{"compound": "ZnO(10-10) (wurtzite, clean surface)", "system": "C atom (bonded to H and 2 O, and to O of the surface) of intact adsorbed HCOOH, adsorbed at a surface density of 0.75 × 10¹⁴ per cm²", "method": "HSE06 ΔSCF on r²SCAN+rVV10 geometries", "remark": "not checked against measurements; at best metastable, as a reacted form is lower", "core-level C 1s binding-energy shift (relative to C bonded to H and 2 O in gaseous HCOOH) [eV]": -1.84}
{"compound": "O-precovered Ru(0001) (0.25 ML, hcp sites, 2×2)", "system": "C atom (in C4H11NSi; bonded to 3 H and C; 1.7 Å above the adsorbate-free surface's top heavy atom) of reacted SiH3(NEt2) (split into C4H11NSi (on O and Ru) and 2 × H (on Ru)), adsorbed at a surface density of 0.99 × 10¹⁴ per cm²", "method": "r²SCAN ΔSCF on r²SCAN+rVV10 geometries", "remark": "not checked against measurements; other products may be lower", "core-level C 1s binding-energy shift (relative to C bonded to 3 H and C in gaseous SiH3(NEt2), after adding the adsorbate-free surface's work function) [eV]": -0.78, "initial-state part of the C 1s shift (relative to C bonded to 3 H and C in gaseous SiH3(NEt2), after adding the adsorbate-free surface's work function) [eV]": 1.72, "final-state (screening) part of the C 1s shift (relative to C bonded to 3 H and C in gaseous SiH3(NEt2), after adding the adsorbate-free surface's work function) [eV]": -2.50}
{"compound": "NiAl(110) (clean surface)", "system": "C atom (bonded to H and 2 C, and to Ni of the surface; one of 4 alike) of intact adsorbed CpH, adsorbed at a surface density of 1.08 × 10¹⁴ per cm²", "method": "PBEsol ΔSCF on r²SCAN+rVV10 geometries", "remark": "not checked against measurements", "core-level C 1s binding-energy shift (relative to C bonded to H and 2 C in gaseous CpH, a mean over 4 such atoms, after adding the adsorbate-free surface's work function) [eV]": -1.12}
{"compound": "clean Co(0001)", "system": "C atom (bonded to N and 2 C, and to Co of the surface) of intact adsorbed benzotriazole, adsorbed at a surface density of 1.19 × 10¹⁴ per cm²", "method": "r²SCAN ΔSCF on r²SCAN+rVV10 geometries", "remark": "not checked against measurements", "core-level C 1s binding-energy shift (relative to C bonded to N and 2 C in gaseous benzotriazole, 1.38, 1.40 and 1.41 Å from its heavy neighbours, after adding the adsorbate-free surface's work function) [eV]": -0.74, "initial-state part of the C 1s shift (relative to C bonded to N and 2 C in gaseous benzotriazole, 1.38, 1.40 and 1.41 Å from its heavy neighbours, after adding the adsorbate-free surface's work function) [eV]": 2.14, "final-state (screening) part of the C 1s shift (relative to C bonded to N and 2 C in gaseous benzotriazole, 1.38, 1.40 and 1.41 Å from its heavy neighbours, after adding the adsorbate-free surface's work function) [eV]": -2.88}
{"compound": "bare (1-102) surface of α-Al2O3", "system": "C atom (in C2H5S; bonded to 2 H, C and S) of reacted EtSH (split into C2H5S (on Al) and H (on O)), adsorbed at a surface density of 0.82 × 10¹⁴ per cm²", "method": "HSE06 ΔSCF on r²SCAN+rVV10 geometries", "remark": "not checked against measurements; other products may be lower", "core-level C 1s binding-energy shift (relative to C bonded to 2 H, C and S in gaseous EtSH) [eV]": -1.27}
{"compound": "bare W(110)", "system": "C atom (in C4H10O2P; bonded to 2 H and 2 C; one of 2 alike) of reacted BuPO3H2 (split into C4H10O2P (on W) and OH (on W)), coverage 0.67 per nm²", "method": "PBEsol ΔSCF on r²SCAN+rVV10 geometries", "remark": "not checked against measurements; other products may be lower", "core-level C 1s binding-energy shift (relative to C bonded to 2 H and 2 C in gaseous BuPO3H2, a mean over 2 such atoms, after adding the adsorbate-free surface's work function) [eV]": -1.35}
{"compound": "AlAs", "system": "H_i-C_As complex, charge 0, atom: C with 1 H at 1.13 Å and 3 Al at 2.02 Å, part of the defect", "method": "HSE06 ΔSCF on r²SCAN geometries", "remark": "such values missed their lab check; one k-point can split like atoms by about 0.3 eV", "core-level C 1s binding-energy shift (relative to C on As's site at charge -1) [eV]": 0.67}
{"compound": "gaseous neopentane", "system": "C atom (bonded to 4 C), isolated molecule", "method": "CCSD(T) with a fixed core hole on r²SCAN+rVV10 geometries", "core-level C 1s binding-energy shift (relative to C bonded to 4 H in gaseous CH4) [eV]": -0.27}
{"compound": "bare, unpassivated NiSi(010) (space group No. 62, Pnma setting, b shortest)", "system": "C atom (bonded to 3 H and N; one of 3 alike) of intact adsorbed NMe3, adsorbed at a surface density of 0.89 × 10¹⁴ per cm²", "method": "RPBE ΔSCF on r²SCAN+rVV10 geometries", "remark": "not checked against measurements; the thin slab distorts; the surface is metastable, as it has a lower form", "core-level C 1s binding-energy shift (relative to C bonded to 3 H and N in gaseous NMe3, after adding the adsorbate-free surface's work function) [eV]": -0.41}
{"compound": "OH-terminated α-cristobalite SiO2(101) bearing 4.9 single Si–OH groups per square nanometer", "system": "C atom (in C6H15HfO3; bonded to 2 H, O and C; one of 3 alike) of the adsorbed product of the step O-H* + Hf(OEt)4 → O-Hf(OEt)3* + EtOH, adsorbed at a surface density of 0.61 × 10¹⁴ per cm²", "method": "r²SCAN ΔSCF on r²SCAN+rVV10 geometries", "remark": "not checked against measurements; the product may have lower forms", "core-level C 1s binding-energy shift (relative to C bonded to 2 H, O and C in gaseous Hf(OEt)4) [eV]": -0.12}
{"compound": "bare TiN(100)", "system": "C atom (in C2H6N; bonded to 3 H and N; one of 2 alike) of the adsorbed product of the step ZrCp(NMe2)3 → Zr(C5H5)(NMe2)2* + NMe2*, coverage 0.86 per nm²", "method": "RPBE ΔSCF on r²SCAN+rVV10 geometries", "remark": "not checked against measurements; the program warned about the relaxation's electronic state; the product may have lower forms; the hole is probably overscreened in this small cell", "core-level C 1s binding-energy shift (relative to C bonded to 3 H and N in gaseous ZrCp(NMe2)3, after adding the adsorbate-free surface's work function) [eV]": -2.00}
{"compound": "hydroxylated monoclinic HfO2(001), with 7.6 bridging OH per nm²", "system": "C atom (in C3H8HfN; bonded to 3 H and C) of the adsorbed product of the step O-H* + (O)2Hf(NEtMe)2* → (O)3Hf(NEtMe)* + HNEtMe (earlier: Hf(NEtMe)4 binds at O-H and loses NEtMe as HNEtMe, then the grafted group loses NEtMe as HNEtMe to another O-H), coverage 0.95 per nm²", "method": "r²SCAN ΔSCF on r²SCAN+rVV10 geometries", "remark": "not checked against measurements; the product may have lower forms", "core-level C 1s binding-energy shift (relative to C bonded to 3 H and C in gaseous Hf(NEtMe)4) [eV]": -0.08, "initial-state part of the C 1s shift (relative to C bonded to 3 H and C in gaseous Hf(NEtMe)4) [eV]": 0.76, "final-state (screening) part of the C 1s shift (relative to C bonded to 3 H and C in gaseous Hf(NEtMe)4) [eV]": -0.84}
{"compound": "MgO(100) (clean surface)", "system": "C atom (bonded to 3 H and C; one of 4 alike) of intact adsorbed SiH2(NEt2)2, adsorbed at a surface density of 0.57 × 10¹⁴ per cm²", "method": "HSE06 ΔSCF on r²SCAN+rVV10 geometries", "remark": "not checked against measurements", "core-level C 1s binding-energy shift (relative to C bonded to 3 H and C in gaseous SiH2(NEt2)2) [eV]": -0.73}
{"compound": "clean (100) facet of the cubic polymorph of TaN (distorted structure)", "system": "C atom (bonded to F and 2 C) of intact adsorbed hexafluorobutadiene, adsorbed at a surface density of 0.65 × 10¹⁴ per cm²", "method": "PBEsol ΔSCF on r²SCAN+rVV10 geometries", "remark": "not checked against measurements; the thin slab distorts; the surface is metastable, as it has a lower form; the slab is probably too thin, so it may be 0.4 eV off; at best metastable, as a reacted form is lower", "core-level C 1s binding-energy shift (relative to C bonded to 2 C and F in gaseous C4F6, after adding the adsorbate-free surface's work function) [eV]": -3.74}
{"compound": "amorphous InGaZnO4 with 6.9 OH per nm²", "system": "C atom (in C5H14NOSn; bonded to 3 H and C; one of 2 alike) of the adsorbed product of the step O-Sn(iPr)(NMe2)2* + H2O → O-Sn(iPr)(NMe2)(OH)* + HNMe2 (earlier: Sn(iPr)(NMe2)3 binds at O-H and loses NMe2 as HNMe2), coverage 0.86 per nm²", "method": "PBEsol ΔSCF on r²SCAN+rVV10 geometries", "remark": "not checked against measurements; one small patch, and a learned potential made the glass; the surface is metastable, as it has a lower form; the product may have lower forms", "core-level C 1s binding-energy shift (relative to C bonded to 3 H and C in gaseous Sn(iPr)(NMe2)3) [eV]": -0.54}
{"compound": "amorphous Si2N2O slab with 1.7 NH2/nm², 3.4 OH/nm² and 3.4 NH/nm² on its surface", "system": "C atom (bonded to 3 H and C) of intact adsorbed butanal, adsorbed at a surface density of 0.85 × 10¹⁴ per cm²", "method": "r²SCAN ΔSCF on r²SCAN+rVV10 geometries", "remark": "not checked against measurements; one small patch, and a learned potential made the glass; the surface is metastable, as it has a lower form", "core-level C 1s binding-energy shift (relative to C bonded to 3 H and C in gaseous butanal) [eV]": -0.86, "initial-state part of the C 1s shift (relative to C bonded to 3 H and C in gaseous butanal) [eV]": -0.05, "final-state (screening) part of the C 1s shift (relative to C bonded to 3 H and C in gaseous butanal) [eV]": -0.81}
{"compound": "clean Ir(111)", "system": "C atom (in C8H20N2Si; bonded to N and 3 C; C-N 1.49 Å, C-C 1.53 Å) of reacted SiH2(NHtBu)2 (split into C8H20N2Si (on Ir) and 2 × H (on Ir)), adsorbed at a surface density of 0.63 × 10¹⁴ per cm²", "method": "r²SCAN ΔSCF on r²SCAN+rVV10 geometries", "remark": "not checked against measurements; other products may be lower; a charge-transfer final state, so the main line may lie higher", "core-level C 1s binding-energy shift (relative to C bonded to N and 3 C in gaseous SiH2(NHtBu)2, after adding the adsorbate-free surface's work function) [eV]": -0.14, "final-state (screening) part of the C 1s shift (relative to C bonded to N and 3 C in gaseous SiH2(NHtBu)2, after adding the adsorbate-free surface's work function) [eV]": -1.58}
{"compound": "dimerized (100) face of Si0.5Ge0.5, each dimer carrying OH on its silicon atom and H on its germanium atom, with the OH groups zigzagging from side to side along the row", "system": "C atom (in C2H5Zn; bonded to 2 H, C and Zn) of the adsorbed product of the step O-H* + ZnEt2 → O-ZnEt* + C2H6, adsorbed at a surface density of 0.82 × 10¹⁴ per cm²", "method": "HSE06 ΔSCF on r²SCAN+rVV10 geometries", "remark": "not checked against measurements; one random arrangement of the alloy; the product may have lower forms", "core-level C 1s binding-energy shift (relative to C bonded to 2 H, C and Zn in gaseous ZnEt2) [eV]": -0.53}
{"compound": "bare (0001)-oriented slab of hexagonal La2O3", "system": "C atom (in CHO2; bonded to H and 2 O) of reacted HCOOH (split into CHO2 (on La) and H (on O)), adsorbed at a surface density of 0.83 × 10¹⁴ per cm²", "method": "r²SCAN ΔSCF on r²SCAN+rVV10 geometries", "remark": "not checked against measurements; other products may be lower; a little less sure, as it converged slowly", "core-level C 1s binding-energy shift (relative to C bonded to H and 2 O in gaseous HCOOH) [eV]": -2.69, "final-state (screening) part of the C 1s shift (relative to C bonded to H and 2 O in gaseous HCOOH) [eV]": -1.99}
{"compound": "bare β-Si3N4(0001)", "system": "C atom (bonded to 3 H and C; 1.8 Å above the adsorbate-free surface's top heavy atom) of intact adsorbed Ti(OiPr)4, coverage 0.67 per nm²", "method": "HSE06 ΔSCF on r²SCAN+rVV10 geometries", "remark": "not checked against measurements; the surface is metastable, as it has a lower form", "core-level C 1s binding-energy shift (relative to C bonded to 3 H and C in gaseous Ti(OiPr)4) [eV]": 0.60}
{"compound": "clean Cu(111)", "system": "C atom (bonded to 2 H, O and C; one of 2 alike) of intact adsorbed ethylene glycol, adsorbed at a surface density of 1.14 × 10¹⁴ per cm²", "method": "r²SCAN ΔSCF on r²SCAN+rVV10 geometries", "remark": "not checked against measurements", "core-level C 1s binding-energy shift (relative to C bonded to 2 H, O and C in gaseous glycol, a mean over 2 such atoms, after adding the adsorbate-free surface's work function) [eV]": -1.40, "initial-state part of the C 1s shift (relative to C bonded to 2 H, O and C in gaseous glycol, a mean over 2 such atoms, after adding the adsorbate-free surface's work function) [eV]": 1.01, "final-state (screening) part of the C 1s shift (relative to C bonded to 2 H, O and C in gaseous glycol, a mean over 2 such atoms, after adding the adsorbate-free surface's work function) [eV]": -2.41}
{"compound": "fluorinated β-Ga2O3(010) with 2.9 terminal and 8.7 bridging F per nm²", "system": "C atom (in C3H9Si; bonded to 3 H and Si; one of 3 alike) of reacted SiMe3Cl (split into C3H9Si (on F) and Cl (on Ga)), adsorbed at a surface density of 0.73 × 10¹⁴ per cm²", "method": "r²SCAN ΔSCF on r²SCAN+rVV10 geometries", "remark": "not checked against measurements; the surface is metastable, as it has a lower form; other products may be lower", "core-level C 1s binding-energy shift (relative to C bonded to 3 H and Si in gaseous SiMe3Cl) [eV]": -0.11, "initial-state part of the C 1s shift (relative to C bonded to 3 H and Si in gaseous SiMe3Cl) [eV]": 0.62, "final-state (screening) part of the C 1s shift (relative to C bonded to 3 H and Si in gaseous SiMe3Cl) [eV]": -0.73}
{"compound": "bare GaAs(110)", "system": "C atom (bonded to 3 H and Al; one of 2 alike) of intact adsorbed AlMe2(OiPr), coverage 0.74 per nm²", "method": "PBEsol ΔSCF on r²SCAN+rVV10 geometries", "remark": "not checked against measurements", "core-level C 1s binding-energy shift (relative to C bonded to 3 H and Al in gaseous AlMe2(OiPr)) [eV]": -1.39}
{"compound": "clean Ta(110)", "system": "C atom (in C2H5N; bonded to 3 H and N) of reacted SiMe2(NMe2)2 (split into C4H12NSi (on Ta), C2H5N (on Ta) and H (on Ta)), adsorbed at a surface density of 0.81 × 10¹⁴ per cm²", "method": "PBEsol ΔSCF on r²SCAN+rVV10 geometries", "remark": "not checked against measurements; other products may be lower", "core-level C 1s binding-energy shift (relative to C bonded to 3 H and N in gaseous SiMe2(NMe2)2, after adding the adsorbate-free surface's work function) [eV]": -0.59}
{"compound": "OH-terminated m-ZrO2(-111) (4.5 bridging OH nm⁻²)", "system": "C atom (in C10H31N5Ta; bonded to 3 H and N; one of 10 alike) of reacted Ta(NMe2)5 (turned into C10H31N5Ta (with H from the slab, on O)), adsorbed at a surface density of 0.75 × 10¹⁴ per cm²", "method": "HSE06 ΔSCF on r²SCAN+rVV10 geometries", "remark": "not checked against measurements; other products may be lower", "core-level C 1s binding-energy shift (relative to C bonded to 3 H and N in gaseous Ta(NMe2)5) [eV]": -0.24}
{"compound": "pristine (101) facet of anatase TiO2", "system": "C atom (bonded to 3 H and C) of intact adsorbed EtOH, adsorbed at a surface density of 0.86 × 10¹⁴ per cm²", "method": "HSE06 ΔSCF on r²SCAN+rVV10 geometries", "remark": "not checked against measurements", "core-level C 1s binding-energy shift (relative to C bonded to 3 H and C in gaseous EtOH) [eV]": -0.28}
{"compound": "h-BN", "space_group": "P63/mmc, no. 194", "system": "Si_B-C_B complex, at the measured lattice, charge 0, atom: C with 3 N at 1.33 to 1.40 Å, part of the defect", "method": "r²SCAN ΔSCF", "remark": "such values missed their lab check; less sure, as charge may have moved towards the hole", "core-level C 1s binding-energy shift (relative to C on N's site at charge -1) [eV]": 7.97, "final-state (screening) part of the C 1s shift (relative to C on N's site at charge -1) [eV]": -0.73}
{"compound": "bare zinc-blende ZnS(110)", "system": "C atom (bonded to 3 H and Si; one of 3 alike) of intact adsorbed SiMe3(NMe2), adsorbed at a surface density of 0.82 × 10¹⁴ per cm²", "method": "r²SCAN ΔSCF on r²SCAN+rVV10 geometries", "remark": "not checked against measurements", "core-level C 1s binding-energy shift (relative to C bonded to 3 H and Si in gaseous SiMe3(NMe2)) [eV]": 0.10, "initial-state part of the C 1s shift (relative to C bonded to 3 H and Si in gaseous SiMe3(NMe2)) [eV]": 1.15, "final-state (screening) part of the C 1s shift (relative to C bonded to 3 H and Si in gaseous SiMe3(NMe2)) [eV]": -1.05}
{"compound": "non-passivated (11-20) surface of 4H-SiC", "system": "C atom (bonded to 2 H, O and C) of intact adsorbed EtOH, adsorbed at a surface density of 0.93 × 10¹⁴ per cm²", "method": "PBEsol ΔSCF on r²SCAN+rVV10 geometries", "remark": "not checked against measurements; at best metastable, as a reacted form is lower; less sure, as electrons probably drifted into a level that the hole pulls down", "core-level C 1s binding-energy shift (relative to C bonded to 2 H, O and C in gaseous EtOH) [eV]": -0.19}
{"compound": "bare Ge(100) p(2×2) surface with tilted dimers", "system": "C atom (in C2H6N; bonded to 3 H and N; one of 2 alike) of reacted Sn(NMe2)4 (split into C6H18N3Sn (on Ge) and C2H6N (on Ge)), adsorbed at a surface density of 0.78 × 10¹⁴ per cm²", "method": "r²SCAN ΔSCF on r²SCAN+rVV10 geometries", "remark": "not checked against measurements; other products may be lower", "core-level C 1s binding-energy shift (relative to C bonded to 3 H and N in gaseous Sn(NMe2)4) [eV]": -1.11, "initial-state part of the C 1s shift (relative to C bonded to 3 H and N in gaseous Sn(NMe2)4) [eV]": 0.63, "final-state (screening) part of the C 1s shift (relative to C bonded to 3 H and N in gaseous Sn(NMe2)4) [eV]": -1.74}
{"compound": "clean Mo(110)", "system": "C atom (bonded to 2 H, N and C) of intact adsorbed HNEtMe, adsorbed at a surface density of 0.89 × 10¹⁴ per cm²", "method": "PBEsol ΔSCF on r²SCAN+rVV10 geometries", "remark": "not checked against measurements", "core-level C 1s binding-energy shift (relative to C bonded to 2 H, N and C in gaseous HNEtMe, after adding the adsorbate-free surface's work function) [eV]": -0.66}
{"compound": "clean Al(111)", "system": "C atom (in C12H10Co2O6; bonded to H, C and 2 Co) of reacted dicobalt hexacarbonyl tert-butylacetylene (rearranged), adsorbed at a surface density of 0.91 × 10¹⁴ per cm²", "method": "RPBE ΔSCF on r²SCAN+rVV10 geometries", "remark": "not checked against measurements; other products may be lower; a charge-transfer final state, so the main line may lie higher", "core-level C 1s binding-energy shift (relative to C bonded to H, C and 2 Co in gaseous CCTBA, after adding the adsorbate-free surface's work function) [eV]": -2.11}